First-principles data

## potassium–gold neutral-atom pair in isolation, lowest electronic state found, relative to the separate atoms
scalar-relativistic MP2 results
remark: not checked against measurements
pair interaction energy at an interatomic distance of 1 Å: 154.7 eV
pair interaction energy at an interatomic distance of 1.1 Å: 99.52 eV
pair interaction energy at an interatomic distance of 1.2 Å: 64.76 eV
pair interaction energy at an interatomic distance of 1.3 Å: 42.23 eV
pair interaction energy at an interatomic distance of 1.4 Å: 27.44 eV
pair interaction energy at an interatomic distance of 1.5 Å: 17.70 eV

## reaction Nb(OH)4(g) + e⁻ → Nb(OH)3⁺(g) + OH⁻(g) + e⁻
ωB97M-V//ωB97X-D3(BJ) results
remark: not checked against measurements
thermochemical threshold at 0 K: 9.06 eV

## the 180° domain wall on (100) in polar orthorhombic (Pca21) ZrO2, with the tetragonal pattern reversed and the polar layers in register, strained across the polar axis by 0% along a and +3% along b
r2SCAN+rVV10 results
remark: not checked against measurements
calculated energy gap (of a single domain, on the supercell's k-mesh): 4.3 eV
calculated energy gap (with the walls, on the supercell's k-mesh): 4.4 eV
ΔE_VBM relative to a single domain: -0.03 eV
conduction band minimum relative to that of a single domain: 0.01 eV

## amorphous InGaO_x (In/Ga = 1/5), Ga atom (bonded to 4 O at 1.81 to 1.87 Å), defect-free, quenched sample 2
HSE06 on r2SCAN geometries results
remark: such values missed their lab check; a learned potential made the glass
⁷¹Ga quadrupolar coupling constant C_Q: 22.6 MHz

## H_i in a-Ga-Zn-O (Ga:Zn = 5:1), 174-atom sample no. 8
HSE06 (relaxed in HSE06) + transition-state theory with r2SCAN prefactors results
remark: a learned potential made the glass; the activation energy is too high, to judge by measurements
Arrhenius E_a of defect diffusivity D, charge +1, 100–400 °C: 1.33 eV
common logarithm of the pre-exponential diffusion constant D₀ in cm² s⁻¹, charge state +1, 100 to 400 °C: -0.7

## aqueous conversion of [CoCl(OH)(H2O)4]⁺ (octahedral, singlet) to [CoCl(OH)(H2O)3]⁺ (trigonal bipyramidal, quintet), balanced by liquid water
r2SCAN-D4/SMD//B3LYP-D4 with no outer waters results
remark: not checked against measurements; a closed shell was kept, though an open one is lower; a species may have a lower form
change in standard Gibbs free energy at 25 °C: 6.2 kJ/mol

## amorphous Si2N2O with 1.7 NH2, 3.4 OH and 3.4 NH per nm², surface N atom (bonded to 3 Si; 2.8 Å below the surface's top heavy atom; one of 6 alike)
PBEsol ΔSCF on r2SCAN+rVV10 geometries results
remark: its lab check passed, but had no case like this; one small patch, and a learned potential made the glass; the surface is metastable, as it has a lower form
N 1s XPS binding energy on the vacuum scale with single-line experimental calibration: 402.32 eV
nitrogen 1s core-electron binding energy shift (ΔCEBE) from the same level in the substrate: 0.03 eV

## gaseous InH2(NHMe), name: dihydrido(methylamido)indium
ωB97M-V//ωB97X-D3(BJ) results
remark: not checked against measurements
ionisation energy (vertical): 8.40 eV
adiabatic ionization potential: 7.83 eV
electron affinity (adiabatic): 0.32 eV
vertical electron detachment energy of the anion: 1.07 eV

## bare Ru(0001), RuO4 adsorbed on a full inhibitor layer of 2,2,6,6-tetramethyl-3,5-heptanedione (enol) (bound by Hthd → C11H19O2* + ½ H2; 1.9 per nm²), less one molecule per cell,, 1.57 nm² cell
r2SCAN+rVV10 results
remark: not checked against measurements; the adsorbed precursor has a lower state, perhaps behind a barrier
non-dissociative adsorption energy (negative if bound): -4.92 eV

## clean copper (111) surface, reaction Hacac → acac* + H* (by O-H scission; Hacac = acetylacetone (enol)), 0.88 nm² cell
r2SCAN+rVV10 results
remark: not checked against measurements
ΔE_rxn (separated reactants → adsorbed products, surface annealed): -1.01 eV

## Ga1 In1 O4 Zn1 (R3m, no. 160), substitutional Si on the Zn site (Si(Zn)), ordered model, charge +2, no free-carrier scattering, 1e20 defects/cm³, 300 K, relaxation-time approximation
HSE06 (partly with r2SCAN force constants) + T-matrix and Boltzmann transport results
remark: the same calculation in r2SCAN missed its lab check on dopants that give free carriers; the defect's scattering is probably a little low; the real, disordered material conducts heat much less well
upper cutoff frequency for 50% of the cumulative phonon thermal conductivity: 1.4 THz
MFP below which phonons contribute 50% of the lattice thermal conductivity: 240 nm

## gaseous PH2F, name: fluorophosphine
ωB97M-V//ωB97X-D3(BJ) results
remark: not checked against measurements
adiabatic ionization potential: 9.99 eV

## the gas-phase dissociation InMe(SiH3)⁺ → In(SiH3)⁺ + CH3
ωB97M-V//ωB97X-D3(BJ) results
remark: not checked against measurements
0 K dissociation energy: 2.57 eV

## gas-phase reaction As(OMe)3 + H2O → As(OH)(OMe)2 + MeOH
r2SCAN-D4//PBE0-D3(BJ) results
remark: not checked against measurements; the barrier from the reactants' complex may be much higher
enthalpy of activation at 298 K (one step, relative to separated reactants): 82.8 kJ/mol

## amorphous In-Ga-Zn-O (In:Ga:Zn = 1:3:2), H atom (of a hydroxyl; nearest O at 0.970 and 2.72 Å; its O has Ga at 1.89 Å (which has 4 O), Zn at 2.10 Å (4 O)) at interstitial H (charge +1; as a hydroxyl; nearest metals Ga at 2.3 Å, Zn at 2.4 Å, Ga at 3.3 Å, Zn at 3.3 Å and Zn at 3.4 Å)
LAK on r2SCAN geometries results
remark: such values missed their lab check, which had only other elements; a learned potential made the glass
²H quadrupole coupling constant C_Q: 0.291 MHz
quadrupole asymmetry parameter η: 0.09

## Ge-I, complex of a vacancy and a Sb substitutional (V(Ge)–Sb(Ge)), net spin 1 μB at charge 0 and 2 μB at charge -1
HSE results
remark: the spin is unsure; depends on the cell's size; such energies were too low in their lab check
vertical luminescence energy for conduction-band electron capture, initial defect charge 0: 0.53 eV
E_abs for electron photoemission to the conduction band from q = -1 (vertical): 0.64 eV
vertical emission energy for radiative hole capture at charge state -1: 0.15 eV
vertical optical ionization energy, hole to the valence band, initial charge state 0: 0.26 eV

## the gas-phase dissociative ionization e⁻ + HfCl3(O2CH) → HfCl2(O2CH) + Cl⁺ + 2 e⁻
ωB97M-V//ωB97X-D3(BJ) results
remark: not checked against measurements
thermochemical threshold at 0 K: 18.17 eV

## bare anatase TiO2(101), ordered monolayer of the thiol C12H26S (R-SH → RS* + H*, R = dodecyl, H* on a surface anion)
BEEF-vdW on rev-vdW-DF2 geometries results
remark: not checked against measurements; a small difference, which magnifies errors; at one density or more, protons moved, so the layer isn't quite the equation's product
energy change per molecule added on taking the packing density from 2.58 to 3.45 per nm² (negative if energy is released): -1.0 eV
energy change per molecule added on taking the packing density from 3.45 to 5.17 per nm² (negative if energy is released): -0.3 eV

## amorphous Si36N22C28H54 (SiCN:H, [H] = 39 at.%), reaction Si-H + NH3 → Si-NH2 + H2 of one molecule with one Si-H bond, at one 1.49 Å bond picked as typical, with the attacked Si bonded to 1 H and 3 C, and the leaving H to 1 Si
PBE0-D3(BJ) on r2SCAN+rVV10 geometries results
remark: the glass is a bond-switching model
calculated E_g(Γ) before the molecule arrives: 5.46 eV
calculated reactant-state energy gap of the cell at the Gamma point (molecule alongside): 5.45 eV
calculated E_g(Γ) at the transition state: 5.21 eV
calculated zone-centre energy gap of the cell at the product geometry: 5.47 eV

## gas-phase reaction In(iPr)Cl2 → InCl2 + iPr
CCSD(T)//PBE0-D3(BJ) results
remark: not checked against measurements
bond-breaking enthalpy at 298 K: 234.4 kJ/mol

## single Al atom on freestanding pristine graphene, at the transition state for passing through
r2SCAN+rVV10 results
distance from the sheet's mid-plane: 1.32 Å
Bader effective charge of Al, positive for electron loss: 2.03 e
Hirshfeld magnetic moment of Al: 0.40 μB
total magnetic moment: 1 μB
shortest Al–C distance d_min: 1.89 Å
sheet distortion energy (E_dist): 12.76 eV

## amorphous In-Ga-Zn-O (In:Ga:Zn = 5:1:6), In atom (neighbours O at 2.14, 2.15, 2.16, 2.18, 2.20 and 2.33 Å; nearest metal Zn at 3.13 Å; 5.2 Å from the defect) at an O vacancy (charge +1; the missing O was bonded to 2 In and 2 Zn; nearest metals In at 2.0 Å, Zn at 2.0 Å, In at 2.5 Å, Zn at 2.7 Å and Zn at 3.1 Å)
r²SCAN results
remark: a learned potential made the glass; it may ionize in a larger cell; this form is never the stable one in HSE06
local s spin magnetization inside the PAW sphere: 0.009 electrons
p-orbital spin population in the atom's PAW sphere: 0.005 electrons
d component of the site-projected spin magnetisation (PAW sphere): 0.001 electrons

## amorphous In-Ga-Zn-O (In:Ga:Zn = 4:1:1), O atom (bonded to 4 In; 2.87 Å from the defect) at interstitial H (charge -1; as a hydroxyl; nearest metals Ga at 2.3 Å, In at 2.4 Å, In at 2.6 Å, Zn at 2.7 Å and In at 2.7 Å)
r²SCAN results
remark: not checked against measurements; a learned potential made the glass; metals trap two of the electrons, and in HSE06 such forms are almost never as stable as charge +1; without the cell's charged background, about 0.2 eV higher per unit of positive charge; with the core hole its sign may differ
O 1s binding energy shift in the initial-state approximation, relative to the O mean in the pristine film: 0.00 eV
initial-state chemical shift of the O 1s XPS binding energy from the same atom's defect-free value: 0.17 eV

## monoclinic HfO2, substitutional Fe on the Hf site (Fe(Hf)), charge +1, spin 5/2, about C1 symmetry, nucleus: O with 1 Fe at 1.98 Å and 3 Hf at 2.18 to 2.46 Å, 1.98 Å from the atom with the most spin
DD-PBE0 on HSE06 geometries results
a_iso(¹⁷O): -3.95 MHz
b(¹⁷O) in A∥ = a + 2b: 1.54 MHz
¹⁷O NQCC: -4.22 MHz
Voronoi spin population of the atom: 0.024 electrons

## interstitial O in non-crystalline In2O3, at a site where it rests at charge 0 as a peroxide ion, with O bonded to In at 2.22 Å, In at 2.28 Å, In at 2.34 Å, and O bonded to In at 2.15 Å, In at 2.51 Å
HISS results
remark: a learned potential made the glass; not checked against measurements, and a related check on crystals missed; a single hole may be bound too weakly; one site in one model
defect correlation energy U_eff: -0.28 eV

## amorphous SiO2 with 4.1 OH per nm², reaction O-H* + O-Zr(NMe2)3* → (O)2Zr(NMe2)2* + HNMe2 (later ligand exchange; following O-H* + Zr(NMe2)4 → O-Zr(NMe2)3* + HNMe2; the grafted Zr is bonded to one O of the surface), 1.45 nm² cell
transition-state theory on ωB97M-V//r2SCAN+rVV10 results
remark: r2SCAN+rVV10 missed its lab check on barriers; may be largely strain; one patch of a glass that a learned potential made
log10 of the rate constant in s⁻¹ at 100 °C: 11.0
log10 of the rate constant in s⁻¹ at 200 °C: 11.3
log10 of the rate constant in s⁻¹ at 300 °C: 11.5
log10 of the rate constant in s⁻¹ at 400 °C: 11.7

## gas-phase reaction Sr(OMe)2 → SrH(OMe) + HCHO
r2SCAN-D4//PBE0-D3(BJ) results
remark: not checked against measurements
heat of reaction at 298 K (ΔH, negative if exothermic): 254.3 kJ/mol

## polar orthorhombic (Pca21) Hf0.5Zr0.5O2 with Eu on 18.8% of the cation sites and compensating vacancies on 4.69% of the O sites, stress-free, one quasi-random Hf13Zr13Eu6O61 cell, single domain, axis 1 the long one and 3 along the polarization as counted from fluorite
r2SCAN+rVV10 results
remark: the polar phase is strongly distorted; a more distorted form of the stress-free polar phase is lower
clamped-ion e33: 0.40 C/m²
internal-strain part of the piezoelectric stress constant e33: -0.92 C/m²
clamped-ion elastic stiffness constant c33: 413 GPa

## nitrogen incorporated in place of oxygen in an amorphous oxide of In, Ga and Zn in the atomic ratio 2:1:2, at an O site originally bonded to Zn at 2.01 Å, In at 2.08 Å, In at 2.19 Å, In at 2.24 Å
HSE06 (relaxed in HSE06) results
remark: a learned potential made the glass; not checked against measurements, and a related check on crystals missed; one site in one model
(+/0) charge transition level below the CBM: 0.28 eV
(0/−) charge transition level below the CBM: 1.10 eV
(+/−) charge transition level above the VBM: 1.76 eV
(+/0) charge transition level above the VBM: 2.17 eV
(0/−) charge transition level above the VBM: 1.35 eV

## ordered Hf0.5Zr0.5O2 (Pc, no. 7), vacancy on the Hf sublattice (V(Hf)), polar orthorhombic phase, Hf and Zr in alternate (001) planes, charge -3, spin 1/2, about C1 symmetry, nucleus: Zr with 7 O at 2.00 to 2.31 Å, 2.14 Å from the atom with the most spin
DD-PBE0 on HSE06 geometries results
remark: this charge is never the stable one
quadrupolar coupling constant of ⁹¹Zr: 22.7 MHz
Voronoi spin population of the atom: -0.010 electrons

## zinc-blende Si0.5Ge0.5, substitutional Pt on the Si site (Pt(Si)), an ordered alloy, in its lowest form at each charge
HSE results
remark: not checked against measurements
hydrostatic strain-induced shift in formation energy for charge state q = +1 at ΔV/V = -1.5%, with E_F at the valence band maximum: 11 meV
hydrostatic strain-induced shift in formation energy for charge state q = +1 at ΔV/V = +1.5%, with E_F at the valence band maximum: -11 meV
E_f(ε) − E_f(0) for charge state q = +1 with E_F at the VBM, biaxial strain ε = +2% in the (001) plane, most favorable orientation: 59 meV
change in defect formation energy at -1% strain under uniaxial stress along [110] for charge state +1, most favorable orientation, Fermi level at the VBM: 47 meV
change in defect formation energy at +1% strain under uniaxial stress along [110] for charge state +1, most favorable orientation, Fermi level at the VBM: -27 meV

## gas-phase reaction GaH2(NHtBu) → GaH2 + NHtBu
a collision-limit estimate on r2SCAN-D4//PBE0-D3(BJ) results
remark: not checked against measurements
maximum possible log10 k∞ at 200 °C, k∞ in s⁻¹: -19.0
maximum possible log10 k∞ at 300 °C, k∞ in s⁻¹: -12.3
maximum possible log10 k∞ at 400 °C, k∞ in s⁻¹: -7.7